{"compound": "amorphous 1:4:1 indium-gallium-zinc oxide", "system": "Ga atom (bonded to 4 O; 3.65 Å from the defect) at an O vacancy (charge 0; the missing O was bonded to 1 In, 1 Ga and 2 Zn; nearest metals Zn at 1.7 Å, In at 1.7 Å, Zn at 1.8 Å, Ga at 2.4 Å and Ga at 3.6 Å)", "method": "r2SCAN", "remark": "such values missed their lab check; a learned potential made the glass", "⁷¹Ga quadrupolar coupling constant C_Q [MHz]": 24.0, "ηQ": 0.58}
{"compound": "MgO (magnesium monoxide)", "system": "complex of a titanium atom occupying a magnesium lattice site and a lithium atom occupying a magnesium lattice site, lowest-energy structure taken separately for each charge", "method": "r2SCAN", "remark": "the supercell may bias an open shell's anisotropy; not checked against measurements", "minimum dE_f/dε over defect orientations for biaxial tensile strain in the (001) plane, q = -1, EF at the VBM [meV/%]": -66, "biaxial strain coefficient of the defect formation energy ((001) plane, tensile positive), highest value over all orientations, charge state -1, Fermi energy at the valence-band edge [meV/%]": -28, "strain derivative of the defect formation energy for uniaxial stress along [110] (tensile strain positive), charge state -1, EF at the VBM, minimum over defect orientations [meV/%]": -31, "maximum strain derivative of the defect formation energy over orientations, uniaxial tension along [110], charge state -1, Fermi level at the VBM [meV/%]": -11}
{"compound": "InP (indium monophosphide)", "system": "complex of a nitrogen atom occupying a phosphorus lattice site and a cadmium atom occupying an indium lattice site, charge -1, atom: Cd with 1 N at 2.30 Å and 3 P at 2.59 Å, part of the defect", "method": "PBEsol ΔSCF on r²SCAN geometries", "remark": "such values missed their lab check, which had only other elements; one k-point can split like atoms by about 0.3 eV", "Cd 3d binding energy minus that of cadmium substituting for indium in charge state -1 [eV]": 0.04}
{"compound": "amorphous 4:1:1 indium-gallium-zinc oxide", "system": "In atom (with a share of the trapped electrons; neighbours O at 2.15, 2.20, 2.25 and 2.29 Å; nearest metal In at 2.90 Å; 2.04 Å from the defect) at an O vacancy holding one H (charge -1; as H on metal; the missing O was bonded to 4 In; nearest metals In at 1.6 Å, In at 2.0 Å, In at 2.3 Å, In at 2.7 Å and In at 3.8 Å)", "method": "r2SCAN", "remark": "a learned potential made the glass; it may ionize in a larger cell; metals trap two of the electrons, and in HSE06 such forms are almost never as stable as charge +1", "s-electron gain inside the atomic sphere vs. the same atom with no defect": 0.12}
{"compound": "amorphous 3:2:1 indium-gallium-zinc oxide", "system": "Ga atom (bonded to 4 O; 3.22 Å from the defect) at an O vacancy (charge 0; the missing O was bonded to 1 In, 2 Ga and 1 Zn; nearest metals In at 1.6 Å, Ga at 1.6 Å, Ga at 2.7 Å, Zn at 3.1 Å and Ga at 3.2 Å)", "method": "r2SCAN", "remark": "not checked against measurements; a learned potential made the glass; the structure isn't a minimum in HSE06; with the core hole its sign may differ", "Ga 1s XPS binding energy shift (initial-state approximation) referenced to the mean of all Ga sites in the defect-free film [eV]": -0.31, "Ga 1s binding energy shift in the initial-state approximation, relative to the same atom without the defect [eV]": -0.10}
{"compound": "a-Si₃N₄ surface at coverages of 4.3 nm⁻² for NH₂ and 4.3 nm⁻² for NH", "system": "etch step (*N)2(*NH)Si(OH) + H2O(g) → (*N)(*NH)Si(OH)2 + *NH (H2O breaking the Si-N back bond (to *N)), reacting Si: initial d(Si-O) = 1.64 Å, d(Si-N) = 1.71, 1.79, 1.86 Å, 1.86 Å bond broken, 1.16 nm² supercell", "method": "r²SCAN+rVV10", "remark": "one patch of a glass that a learned potential made; one site of one small amorphous model; the surface is metastable, as it has a lower form", "Si-O distance at the transition state (a bond that the reaction forms) [Å]": 2.13, "N-H distance at the transition state (a bond that the reaction forms) [Å]": 2.41, "oxygen–hydrogen separation in the transition state for the bond that breaks [Å]": 0.97, "silicon–nitrogen separation in the transition state for the bond that breaks [Å]": 2.06}
{"compound": "gaseous WMe5", "system": "name: pentamethyltungsten", "method": "binary-encounter-Bethe (BEB) theory on G0W0 levels//ωB97X-D3(BJ)", "remark": "not checked against measurements", "electron-impact TICS at 8 eV [Å²]": 0.175, "electron-impact TICS at 10 eV [Å²]": 0.610, "electron-impact TICS at 12 eV [Å²]": 1.82, "electron-impact TICS at 15 eV [Å²]": 4.77, "electron-impact TICS at 20 eV [Å²]": 10.5, "electron-impact TICS at 30 eV [Å²]": 18.0}
{"compound": "aqueous cleavage of the Sn-O bond of Sn(OH)3-OZn(OH)(H2O)2 (a cluster model of an oxide of In, Ga, Zn or Sn, such as IGZO or ITO) by oxalic acid", "system": "3 added explicit waters, c(etchant) = 1 mol/L, via initial addition of the new group to the metal", "method": "LC-ωPBE-D3(BJ)/SMD//B3LYP-D4", "remark": "this method missed its lab check; the metal has fewer neighbors than in many solids, so may react far more easily than its film; the metal may hold too few waters; ωB97M-V's barriers on metals are below measured ones; forms with a further bridge, which can be much lower, were left out", "ΔG‡(25 °C, largest rise from reactants or any earlier minimum) [kJ mol⁻¹]": 86.0, "log10 of the per-bond transition state theory rate in s⁻¹ at 25 °C in 1 M etchant": -2.3}